| Crystal | System | Theory | Remark | Result |
|---|---|---|---|---|
| reaction Ru(CH2CHCHCH2)(PhEt)* → Ru(CH2CHCHCH2)* + PhEt* on Ru(0001) precovered with 10.1 H per nm² | 1.59 nm² cell, PhEt: ethylbenzene | rev-vdW-DF2 | the search may have missed a lower arrangement of the layer | transition-state Ru–C bond length for the bond being broken 2.94 Å; TS imaginary mode frequency with a frozen slab (absolute value) 64 cm-1; net QTAIM charge on the adsorbate in the transition state -0.22 e |
| reaction Ru(C6H6)(chd)* → Ru(chd)* + C6H6* on Al-terminated RuAl(100) precovered with 1.2 chd per nm² | 1.61 nm² cell, chd: 1,3-cyclohexadiene | rev-vdW-DF2 | DFT didn't follow the whole path | transition-state Ru–C bond length for the bond being broken 3.31 Å; TS imaginary mode frequency with a frozen slab (absolute value) 31 cm-1; net QTAIM charge on the adsorbate in the transition state -1.76 e; zero-point vibrational energy correction to the forward reaction barrier -0.08 eV |